According to r2SCAN, Ni4Pt4FeMn2 (No. 71) has a computed band gap of 0.00 eV. According to r2SCAN+D4, Zn at the Al position in AlBP2 (No. 31) (1 of 8 replaced) has a substitution energy of 0.84 eV. According to MACE-MPA-0 (machine-learned potential), the (100) surface of Ba2Cu2O3 (C2/m) (19.4 Å film) has a surface energy of 0.54 J/m². At the r2SCAN level, a neutral Nb-on-Al antisite in Sr3NbAl2O9 (P-3m1) (45-atom cell) shows a density of states within about 0.4 eV of the Fermi level of 0.241 states/eV per atom. At the LDA level, GaNi2P(001) surface (No. 14) (7.8 Å slab) shows a work function of 4.79 eV. At the HSE06 level, the neutral O vacancy in Mg2Ba2Sb2O (No. 194) (42-atom supercell) (remark: doubtful) shows a computed widest gap near the Fermi level of 0.722 eV. According to HSE06, the neutral Pd vacancy (site 1 of 5) in Pd14NbSc (No. 123) (vs. pure elements, 32 atoms/cell) (remark: doubtful: it includes the strain energy of another functional's geometry) has a formation energy of 1.52 eV. At the TPSS level, the neutral Sb vacancy in Ba3NaSbO6 (No. 167) (vs. pure elements, 44 atoms/cell) (remark: doubtful: it includes the strain energy of another functional's geometry) shows a formation energy of 11.64 eV. According to HSE12s, cobalt trichloride (No. 148) has a computed band gap of 3.71 eV. At the rVV10 level, Pt3TeS4Se (No. 146) shows a density of states within about 0.2 eV of the Fermi level of 0.109 states/eV per atom, a shear modulus (Hill average) of 32.47 GPa, a Young's modulus (Hill average) of 80.62 GPa, an elastic constant C11 of 170.6 GPa, an elastic constant C12 of 53.80 GPa and an elastic constant C13 of 32.39 GPa. According to r2SCAN, neutral interstitial B in ZnFe8 (No. 139) (27-atom supercell) (remark: doubtful) has a net spin moment of the cell of 60.98 μB. According to BEEF-vdW, CuRuY (No. 12) has a density of states within about 0.4 eV of the Fermi level of 0.684 states/eV per atom. According to PBEsol+D3(BJ), beryllium diphosphide (No. 15) has a computed widest gap near the Fermi level of 0.732 eV and a computed gap between filled and empty levels of 0.732 eV. At the PBEsol+D3 level, the neutral Al vacancy (site 1 of 2) in ordered Al0.5Ga0.5N (No. 156) (32-atom supercell) shows a net spin moment of the cell of 2.901 μB and a largest spin moment on one atom of 0.605 μB. At the HSE06 level, the (110) surface of LiTlZnSe2 (C2/m) (11.6 Å film) shows a computed band gap of 2.45 eV. According to r2SCAN+rVV10, Ti at the Nb position (site 1 of 3) in WNb5C2N4 (No. 44) (1 of 10 replaced) has a substitution energy of -0.23 eV. According to LDA, N at the S position in ordered RbCuS0.5Te0.5 (No. 38) (1 of 6 replaced) (remark: doubtful: it includes the strain energy of another functional's geometry) has a substitution energy of 3.46 eV. At the MACE-MPA-0 (machine-learned potential) level, AlAgSe2O8 (No. 12) shows a formation energy of -1.21 eV per atom. At the HSE06 level, Zr3O (No. 182) (remark: doubtful: it includes the strain energy of another functional's geometry) shows a formation energy of -1.46 eV per atom. According to r2SCAN+rVV10, Sn2FeHf6 (No. 189) has a formation energy of -0.33 eV per atom. According to r2SCAN, S at the Cl position (site 1 of 2) in VRb2F2Cl4 (No. 12) (1 of 16 replaced) has a substitution energy of 2.08 eV. At the vdW-DF3-opt2 level, pentacopper silicide(10-10) surface (No. 189) (15.2 Å slab) shows a density of states within about 0.2 eV of the Fermi level of 0.354 states/eV per atom. At the r2SCAN+rVV10 level, a neutral Ti vacancy (site 2 of 2) in NbTi3O8 (C2/m) (36-atom cell) shows a density of states within about 0.4 eV of the Fermi level of 0.264 states/eV per atom. At the r2SCAN level, O at the N position (site 2 of 2) in Al2Hf8C3N3 (No. 164) (1 of 9 replaced) shows a lattice constant a of 3.249 Å, a lattice constant c of 24.66 Å, a mean distance from the doped site to its 6 nearest neighbours of 2.310 Å and a change in volume per atom of 0.034 %. At the rVV10 level, Be2H3BO5 (No. 1) shows a formation energy of -2.11 eV per atom. At the PBEsol level, Rh4Fe(001) surface (No. 139) (9.2 Å slab) (remark: not the ground state) shows a surface energy of 2.95 J/m². At the HSE06 level, the (001) surface of KAuI4 (P21/c) (20.3 Å film) shows a mean distance to the nearest neighbour of 2.799 Å, a distance between the film's outermost nuclei of 19.21 Å and a shortest distance between two atoms of 2.628 Å. At the r2SCAN+rVV10 level, La4N2O3 (C2/m) shows a formation energy of -2.67 eV per atom. According to r2SCAN+D3(BJ), a 2D sheet of SnPdSe4 (No. 12) (2-layer slab) has an electron affinity of 5.13 eV. According to r2SCAN+D3(BJ)-ATM, the neutral Mo vacancy (next to 1 Al, 10 Mo and 3 Ti) in AlMo6Ti (No. 12) (vs. pure elements, 24 atoms/cell) has a formation energy of 3.73 eV. At the optB86b-vdW level, InAg3Mg4 (No. 123) shows a density of states within about 0.4 eV of the Fermi level of 0.276 states/eV per atom. According to PBEsol, a (001)-oriented film of calcium ruthenium trioxide (approximately 8 Å thick, with Se on the outermost O sites) has a density of states within about 0.2 eV of the Fermi level of 0.669 states/eV per atom, a spin polarisation near the Fermi level of -0.42 % and a largest spin moment on one atom of 0.308 μB.